NbSe2F (space group No. 19)
functional: DFT-PBE
remark: doubtful: it includes the strain energy of another functional's geometry
energy relative to the Amm2 phase: -50.63 meV/atom

MgNbMo2 (space group P2/m)
functional: DFT-r2SCAN
calculated bandgap energy: 0.0 eV

RhPtCo3Al10 (space group Pm), +0.75% biaxial strain in the (001) plane
functional: DFT-PBEsol
atomic volume: 16 Å³/atom

WSSe (space group No. 6), (001) plane strained biaxially by -3.6%
functional: r2SCAN+D3(BJ)-ATM
lowest optical phonon frequency at Γ (imaginary shown as negative): 22.11 cm^-1

VTaO4 (space group No. 65)
functional: DFT-r2SCAN
remark: doubtful: it includes the strain energy of another functional's geometry
ΔE_f: -2.9 eV per atom

PbSiS3 (space group R3c), -2% uniaxial strain along [0001]
functional: WC
energy relative to the unstrained structure: 0.449 meV/atom
tension-positive uniaxial stress: -0.221 GPa

TiCoAgAl (space group No. 99)
functional: EAM (force field)
remark: doubtful: it relaxed to a cell whose proportions differ from the given one's by over 8%
incompressibility: 108 GPa

wurtzite GaN (space group P63mc), +1.5% biaxial strain in the (0001) plane
functional: DFT-PBEsol
ε(0): 11
experiment: unstrained GaN (wurtzite, P63mc): static permittivity 9

MgSiSb2 (space group No. 166)
functional: revPBE
remark: doubtful: it includes the strain energy of another functional's geometry
ΔE_f: 0.1 eV per atom

Al4NPAs2 (space group No. 160)
functional: PET-OMAD-S (machine-learned potential)
ΔE_f: -0.4 eV per atom

antiperovskite Sc3BPb
functional: r2SCAN+rVV10
longitudinal wave velocity of the polycrystalline aggregate: 5.631 km s⁻¹
transverse acoustic velocity v_T in polycrystalline form: 3.561 km s⁻¹
Debye temperature Θ_D from the average sound velocity: 427.1 K

GaAl2As3 (space group P-3m1)
functional: DFT (LDA)
N(E) within ~0.4 eV of E_F: 0.437 states/eV per atom

Ge3Si (space group P3m1), +2.4% uniaxial strain along [1-100]
functional: GFN1-xTB (tight binding)
atomic volume: 24 Å³/atom

PtPdNi2Si4 (space group No. 6), (010) plane strained biaxially by -1.2%
functional: DFT-r2SCAN
N(E) within ~0.2 eV of E_F: 0.307 states/eV per atom

TlGaSb2 (space group No. 115)
functional: vdW-DF-cx
second-order elastic constant C44: 20.61 GPa
Poisson's ratio ν_H in the Hill approximation: 0.305
longitudinal wave velocity of the polycrystalline aggregate: 3.112 km s⁻¹
transverse acoustic velocity v_T in polycrystalline form: 1.647 km s⁻¹
Debye temperature Θ_D from the average sound velocity: 169.8 K

In3P2As (space group No. 156), P3m1 ordered phase, 17% dissimilar pairs
functional: DFT-PBE
remark: doubtful: it includes the strain energy of another functional's geometry
energy relative to the P3m1 ordering with 33% unlike pairs: -0.729 meV/atom

HfCo3 (space group No. 166)
functional: DFT (LDA)
N(E) within ~0.4 eV of E_F: 1.520 states/eV per atom
spin polarisation of the electronic states near the Fermi level: -49.57 %
maximum local spin moment: 1.074 Bohr magnetons

BaSr2Zr3O9 (space group Cmmm)
functional: DFT-PBE
ΔE_f: -3.3 eV per atom

anatase-type ZrO2, +0.5% [001] uniaxial strain
functional: DFT (LDA)
average high-frequency dielectric constant: 4.473
long-wavelength refractive index n_∞ averaged over polarisation directions: 2.115
double refraction (n_e − n_o): -0.048
experiment: unstrained ZrO2 (baddeleyite, P21/c): size of the birefringence 0.07 (single crystal, at 589 nm); unstrained ZrO2 (phase not stated): electronic permittivity 4.8 (from refractive index squared), refractive index 2.2 (average index)

BaPbN2C2S2Cl2 (space group No. 6), -0.8% [010] uniaxial strain
functional: DFT-PBEsol
remark: doubtful
hole effective mass (harmonic mean over directions): 0.955 m_e

Pb2Rh2O5 (space group No. 123)
functional: PW91
N(E) within ~0.2 eV of E_F: 0.752 states/eV per atom

MnFePt3Ni3 (space group No. 115)
functional: WC
net spin moment: 1.2 Bohr magnetons per atom

SnZnO2 (space group No. 12)
functional: rev-vdW-DF2
ΔE_f: -1.3 eV per atom

rutile GeO2, (001) plane strained biaxially by -0.5%
functional: DFT-PBE
energy relative to the unstrained structure: 0.612 meV/atom
average in-plane normal stress (+ tensile, − compressive): -1.707 GPa

MoWN2 (space group No. 174)
functional: DFT-r2SCAN
N(E) within ~0.4 eV of E_F: 0.775 states/eV per atom

wurtzite GaP (space group P63mc), +1.8% shear strain between [0001] and [11-20]
functional: GFN1-xTB (tight binding)
energy relative to the unstrained structure: 0.731 meV/atom
shear component of the stress tensor: 0.583 GPa

H2TaNbO6 (space group R-3)
functional: SevenNet-l3i5 (machine-learned potential)
lowest optical phonon frequency at Γ (imaginary shown as negative): -1477 cm^-1

Ti5Sn3 (space group No. 193)
functional: PW91
N(E) within ~0.4 eV of E_F: 0.967 states/eV per atom

YPaO4 (space group No. 141), (001) plane strained biaxially by +1.5%
functional: r2SCAN+D3(BJ)
remark: without LO-TO splitting
highest Γ-point phonon frequency: 658 cm^-1

WS2 (space group P63/mmc), +3% uniaxial strain along [11-20], other dimensions held
functional: DFT-PBE
remark: doubtful: it includes the strain energy of another functional's geometry
energy relative to the unstrained structure: -0.919 meV/atom

Sr2TlAsI2 (space group P-6m2), +0.75% biaxial strain in the (0001) plane
functional: DFT-HSE06
calculated direct band gap: 1.139 eV

SiGe (space group No. 186), (11-20) biaxial strain, ε_∥ = -4.5%, ε_⊥ = 0
functional: SCAN
energy relative to the unstrained structure: 64.92 meV/atom
average in-plane normal stress (+ tensile, − compressive): -11.88 GPa